DFT results

Q: What does r2SCAN meta-GGA give for WRe3N [P63mc]?
A: The volume is 12.9 Å³ per atom.

Task: estimate the r2SCAN+rVV10 result for BiGaO2 [P1, no. 1].
Answer: volume 15.5 Å³ per atom

Q: What does r2SCAN+rVV10 give for Ga3Br5 [I4_1/acd, no. 142]?
A: The volume is 30.1 Å³ per atom.

Task: estimate the HSE06+D3 result for YTaF8 [P-1, no. 2].
Answer: volume 12.8 Å³ per atom